{"compound": "a-InGaZnO (In:Ga:Zn = 10:1:1)", "system": "In atom (bonded to 5 O; to 6 O without the defect; 2.79 Å from the defect) at an O vacancy with one H 2.1 Å away (charge -1; as H on metal; the missing O was bonded to 3 In and 1 Zn; the metals nearest to the vacant site are In at 1.6 Å, In at 1.8 Å, Zn at 2.4 Å, In at 2.8 Å and In at 3.5 Å)", "method": "DFT (r2SCAN)", "remark": "such values missed their lab check, which had only other elements; a learned potential made the glass; it may ionize in a larger cell; metals trap two of the electrons, and in HSE06 such forms are almost never as stable as charge +1", "quadrupole coupling C_Q of ¹¹⁵In [MHz]": -308, "field-gradient asymmetry η": 0.58}
{"compound": "amorphous In-Ga-Zn oxide (In:Ga:Zn = 3:1:1)", "system": "In atom (bonded to 5 O at 2.07 to 2.20 Å), defect-free, quenched sample 6", "method": "r2SCAN with semicore states", "remark": "such values missed their lab check, which had only other elements; a learned potential made the glass", "quadrupole coupling C_Q of ¹¹⁵In [MHz]": 238}
{"compound": "non-crystalline In-Zn oxide of metal composition In:Zn = 2:1", "system": "In atom (neighbours O at 2.13, 2.15, 2.19 and 2.20 Å; H at 1.74 Å; nearest metal Zn at 3.15 Å; 1.74 Å from the defect) at an O vacancy holding two H (charge 0; as two H on metals; the missing O was bonded to 1 In and 2 Zn; nearest metals Zn at 2.0 Å, In at 2.1 Å, Zn at 2.3 Å, In at 3.4 Å and In at 3.4 Å)", "method": "DFT (r2SCAN)", "remark": "such values missed their lab check, which had only other elements; a learned potential made the glass", "quadrupole coupling C_Q of ¹¹⁵In [MHz]": -262, "field-gradient asymmetry η": 0.36}
{"compound": "amorphous In-Zn oxide (In:Zn = 5:1)", "system": "In atom (bonded to 5 O at 2.03 to 2.26 Å), defect-free, quenched sample 6", "method": "LAK on r2SCAN geometries", "remark": "such values missed their lab check, which had only other elements; a learned potential made the glass", "quadrupole coupling C_Q of ¹¹⁵In [MHz]": 150}
{"compound": "amorphous In2O3 (a-In2O3)", "system": "In atom (neighbours O at 2.09, 2.23, 2.24, 2.34 and 2.58 Å; H at 1.83 Å; nearest metal In at 3.19 Å; 1.83 Å from the defect) at an O vacancy with one H 3.3 Å away (charge -1; as H on metal; the missing O was bonded to 3 In; the metals nearest to the vacant site are In at 1.4 Å, In at 1.9 Å, In at 2.3 Å, In at 3.1 Å and In at 3.8 Å)", "method": "HSE06 on r2SCAN geometries", "remark": "such values missed their lab check, which had only other elements; a learned potential made the glass; metals trap two of the electrons, and in HSE06 such forms are almost never as stable as charge +1; the sign means little, as η is near 1", "quadrupole coupling C_Q of ¹¹⁵In [MHz]": 335, "field-gradient asymmetry η": 0.86}
{"compound": "amorphous In-Ga oxide (In:Ga = 1:2)", "system": "In atom (bonded to 5 O at 2.05 to 2.28 Å), defect-free, quenched sample 3", "method": "LAK on r2SCAN geometries", "remark": "such values missed their lab check, which had only other elements; a learned potential made the glass", "quadrupole coupling C_Q of ¹¹⁵In [MHz]": -283}
{"compound": "a-InGaZnO (In:Ga:Zn = 2:1:3)", "system": "In atom (bonded to 6 O at 2.12 to 2.32 Å), defect-free, melt-quenched sample 7", "method": "r2SCAN with semicore states", "remark": "such values missed their lab check, which had only other elements; a learned potential made the glass", "quadrupole coupling C_Q of ¹¹⁵In [MHz]": 89}
{"compound": "amorphous InGaZnO4 (a-InGaZnO4)", "system": "In atom (bonded to 6 O; 2.66 Å from the defect) at interstitial H (charge +1; as a hydroxyl; nearest metals Zn at 2.6 Å, In at 2.6 Å, Ga at 2.6 Å, In at 2.7 Å and Zn at 2.8 Å)", "method": "LAK on r2SCAN geometries", "remark": "such values missed their lab check, which had only other elements; a learned potential made the glass; includes a lasting rearrangement of the glass; the sign means little, as η is near 1", "quadrupole coupling C_Q of ¹¹⁵In [MHz]": -119}
{"compound": "a-InGaZnO (In:Ga:Zn = 3:2:1)", "system": "In atom (bonded to 6 O at 2.09 to 2.23 Å), defect-free, melt-quenched sample 4", "method": "LAK on r2SCAN geometries", "remark": "such values missed their lab check, which had only other elements; a learned potential made the glass", "quadrupole coupling C_Q of ¹¹⁵In [MHz]": -176}
{"compound": "non-crystalline In-Ga oxide of metal composition In:Ga = 2:1", "system": "In atom (bonded to 5 O; 3.78 Å from the defect) at an O vacancy holding two H (charge 0; as two H on metals; the missing O was bonded to 1 In and 2 Ga; nearest metals Ga at 1.9 Å, Ga at 2.0 Å, In at 2.5 Å, In at 3.1 Å and In at 3.3 Å)", "method": "LAK on r2SCAN geometries", "remark": "such values missed their lab check, which had only other elements; a learned potential made the glass", "quadrupole coupling C_Q of ¹¹⁵In [MHz]": 298}
{"compound": "a-InGaZnO (In:Ga:Zn = 5:1:3)", "system": "In atom (bonded to 5 O; to 7 O without the defect; 3.69 Å from the defect) at interstitial H (charge -1; as a hydroxyl; nearest metals Ga at 2.3 Å, Zn at 2.4 Å, In at 2.7 Å, Zn at 2.8 Å and In at 2.9 Å)", "method": "HSE06 on r2SCAN geometries", "remark": "such values missed their lab check, which had only other elements; a learned potential made the glass; it may ionize in a larger cell; metals trap two of the electrons, and in HSE06 such forms are almost never as stable as charge +1; includes a lasting rearrangement of the glass", "quadrupole coupling C_Q of ¹¹⁵In [MHz]": -208}
{"compound": "non-crystalline In-Ga oxide of metal composition In:Ga = 3:1", "system": "In atom (neighbours O at 2.05, 2.13, 2.21 and 2.33 Å; H at 1.79 Å; nearest metal In at 3.14 Å; 1.79 Å from the defect) at interstitial H (charge -1; as H on metal; nearest metals In at 1.8 Å, Ga at 2.1 Å, In at 2.7 Å, In at 2.9 Å and In at 3.3 Å)", "method": "HSE06 on r2SCAN geometries", "remark": "such values missed their lab check, which had only other elements; a learned potential made the glass; usually not the lowest form at this charge; the sign means little, as η is near 1", "quadrupole coupling C_Q of ¹¹⁵In [MHz]": 390, "field-gradient asymmetry η": 0.98}
{"compound": "a-InGaZnO (In:Ga:Zn = 1:3:2)", "system": "In atom (bonded to 6 O; 3.80 Å from the defect) at an O vacancy (charge +2; the missing O was bonded to 1 In, 2 Ga and 1 Zn; nearest metals In at 2.1 Å, Zn at 2.3 Å, Ga at 2.4 Å, Ga at 2.4 Å and In at 2.8 Å)", "method": "DFT (r2SCAN)", "remark": "such values missed their lab check, which had only other elements; a learned potential made the glass", "quadrupole coupling C_Q of ¹¹⁵In [MHz]": 48, "field-gradient asymmetry η": 0.80}
{"compound": "a-InGaZnO (In:Ga:Zn = 1:1:2)", "system": "In atom (bonded to 4 O at 2.06 to 2.16 Å), defect-free, melt-quenched sample 8", "method": "LAK on r2SCAN geometries", "remark": "such values missed their lab check, which had only other elements; a learned potential made the glass", "quadrupole coupling C_Q of ¹¹⁵In [MHz]": -248}
{"compound": "amorphous In-Zn oxide (In:Zn = 1:1)", "system": "In atom (bonded to 6 O; 2.30 Å from the defect) at an O vacancy with one H 4.2 Å away (charge +1; as H on metal; the missing O was bonded to 3 In and 1 Zn; the metals nearest to the vacant site are In at 2.0 Å, In at 2.3 Å, In at 2.5 Å, Zn at 2.6 Å and Zn at 2.6 Å)", "method": "DFT (r2SCAN)", "remark": "such values missed their lab check, which had only other elements; a learned potential made the glass; the sign means little, as η is near 1", "quadrupole coupling C_Q of ¹¹⁵In [MHz]": 152, "field-gradient asymmetry η": 0.97}
{"compound": "a-InGaZnO (In:Ga:Zn = 2:3:1)", "system": "In atom (bonded to 5 O; to 6 O without the defect; 2.55 Å from the defect) at an O vacancy holding two H (charge +2; as one H on metal and a hydroxyl; the missing O was bonded to 2 In and 1 Ga; nearest metals Ga at 1.8 Å, In at 2.1 Å, In at 2.5 Å, Ga at 2.9 Å and Zn at 3.1 Å)", "method": "DFT (r2SCAN)", "remark": "such values missed their lab check, which had only other elements; a learned potential made the glass", "quadrupole coupling C_Q of ¹¹⁵In [MHz]": 252, "field-gradient asymmetry η": 0.53}